{"compound": "Ti6NiAl", "space_group": "Pm-3, no. 200", "system": "under biaxial strain of -1% in the (001) plane", "method": "PET-OMAD-S (machine-learned potential)", "strain energy per atom [meV atom⁻¹]": 2.195, "mean in-plane stress (negative in compression) [GPa]": -2.344}
{"compound": "Sn3GeTe4", "space_group": "P2/c", "system": "+3% uniaxial strain along [001], other dimensions held", "method": "MACE-MPA-0 (machine-learned potential)", "strain energy per atom [meV atom⁻¹]": 5.441, "uniaxial stress (tension positive) [GPa]": 1.802}
{"compound": "Pt2Ni3Al5", "space_group": "C2/m, no. 12", "system": "+3% equibiaxial strain in (001), other strain components zero", "method": "PET-OMAD-S (machine-learned potential)", "strain energy per atom [meV atom⁻¹]": 25.47, "mean in-plane stress (negative in compression) [GPa]": 9.805}
{"compound": "B5PAs3Sb", "space_group": "R3m", "system": "+3% biaxial strain in the (10-10) plane, other dimensions held", "method": "r²SCAN", "strain energy per atom [meV atom⁻¹]": 26.80, "mean in-plane stress (negative in compression) [GPa]": 9.520}